rhombohedral Ga₂Al₂NP₃ (R3m, rhombohedral), Al(P)[0] defect (next to 3 Al and 1 Ga), 32 atoms per supercell by DFT-HSE06 => calculated energy of the lowest unoccupied state relative to the highest occupied state 0.000 eV
Nb3Ir (Pm-3n), Lu substituting for Nb, 1 in 24 by DFT-r2SCAN => DOS within ~0.4 eV of E_F 0.646 states/eV per atom
cubic Zn₅Pb₃Si₄ (P4̄3m, cubic) by DFT-PBEsol (remark: doubtful: the cell and its end members may not have kept one structure) => E_mix (ref. Zn₂Si and Pb₂Si, both Fm3̄m) 144.5 meV/atom
cubic AsTe (Fm3̄m, cubic) by DFT-r2SCAN => mean atomic volume 25.7 Å³ per atom
Zr3Si2Ge (C2/c) by PET-OMAD-S (machine-learned potential) => heat of formation -0.98 eV atom⁻¹
orthorhombic Ag₂GeS₃ (Cmc2₁, orthorhombic), Sn(Ge) defect, site fraction 1/6 by r2SCAN+D3(BJ)+SOC (remark: doubtful: it includes the strain energy of another functional's geometry) => energy of substitution -0.04 eV
monoclinic GeSb₂Se₂Te₂ (Cm, monoclinic), As(Te) defect (next to 3 Sb), site fraction 1/12 by rVV10 => unit-cell parameter a 7.256 Å, lattice parameter b 4.206 Å, lattice constant c 27.27 Å, average nearest-neighbor distance at the 3-coordinate dopant site 2.772 Å, change in average atomic volume -1.216 %
Cu2CrGaO4 (C2/m), Cd substituting for Cu, 1 in 8 by PBEsol+DMFT => highest long-lived on-site d-electron moment in the paramagnetic (PM) phase 2.916 μ_B, max. d-shell μ_inst 3.062 μ_B
monoclinic Sc₆Zn₂CS (C2/m, monoclinic) by DFT-r2SCAN => mean atomic volume 19.0 Å³ per atom
hexagonal Y₂CuAs₂ (P6₃/mmc, hexagonal), (112̄0) slab, 4.1 Å thick film by DFT (LDA) (remark: doubtful: it includes the strain energy of another functional's geometry) => γ_surf 1.42 J m⁻²
orthorhombic V₂WGe₆ (C222, orthorhombic) by SCAN => DOS within ~0.4 eV of E_F 0.451 states/eV per atom
rhombohedral Mg₂VIn₃S₈ (R3̄m, rhombohedral), Mgᵢ[0] defect, 28 atoms per supercell by WC => DOS within ~0.4 eV of E_F 0.211 states/eV per atom, spin polarization P close to the Fermi level 76.56 %, M_tot per cell 5.581 μ_B, highest spin magnetic moment among all atomic sites 2.393 μ_B
monoclinic CuAlSeTe (Cc, monoclinic) by r2SCAN+rVV10 (remark: doubtful: it includes the strain energy of another functional's geometry) => heat of formation -0.55 eV atom⁻¹
tetragonal ZrNi₂Si₂ (I4/mmm, tetragonal), Sc(Zr) defect, site fraction 1/5 by optPBE-vdW => DOS within ~0.4 eV of E_F 0.608 states/eV per atom
tetragonal Tl₂MnBr₄Cl₂ (I4/mmm, tetragonal) by PBEsol+SOC => net spin moment 0.33 μB per atom
Mg12CSe11 (R3), far pair by DFT-PBEsol (remark: doubtful: the cells may be in different spin or electronic states, so their differences needn't come from the stated change) => energy change ΔE on forming the pair from isolated defects -0.196 eV
monoclinic tantalum diarsenide (C2/m, monoclinic), V(As)[0] defect (6-fold site), 36 atoms per supercell by DFT-HSE06 => calculated energy of the lowest unoccupied state relative to the highest occupied state 0.000 eV
rhombohedral La₂PtPd (R3̄m, rhombohedral) by DFT-PBEsol => DOS within ~0.2 eV of E_F 0.519 states/eV per atom, mean magnitude of the group velocity on the Fermi surface 5.107 10⁵ m/s, G_VRH 24.60 GPa, polycrystalline Young's modulus (Hill) 66.57 GPa, elastic stiffness c11 107.4 GPa, elastic stiffness c12 54.63 GPa
orthorhombic silver indium telluride (Pna2₁, orthorhombic) by DFT-PBEsol => calculated bandgap energy 0.16 eV [lab value: AgInTe2 (I-42d): band gap = 1.0 eV (approximate)]
orthorhombic Y₄BSe₃ (Cmmm, orthorhombic) by DFT (LDA) => DOS within ~0.4 eV of E_F 0.310 states/eV per atom
orthorhombic ScAlTiO₅ (Cmc2₁, orthorhombic), F(O) defect (site 4 of 5), site fraction 1/30 by PBEsol+DMFT => highest long-lived on-site d-electron moment in the paramagnetic (PM) phase 0.956 μ_B, max. d-shell μ_inst 1.373 μ_B
monoclinic MgTiTa₂O₈ (C2, monoclinic), V(Ta)[0] defect (8-fold site), 48 atoms per supercell by MN15 => calculated energy of the lowest unoccupied state relative to the highest occupied state 3.468 eV, M_tot per cell 1 μ_B, highest spin magnetic moment among all atomic sites 0.695 μ_B
monoclinic In₃Ga₅N₈ (Pm, monoclinic), V(Ga)[0] defect (site 4 of 5), 32 atoms per supercell by r2SCAN+D3(BJ) => M_tot per cell 3 μ_B, highest spin magnetic moment among all atomic sites 0.662 μ_B
AlB2-type TiB2 (P6/mmm) by DFT-r2SCAN => DOS within ~0.2 eV of E_F 0.134 states/eV per atom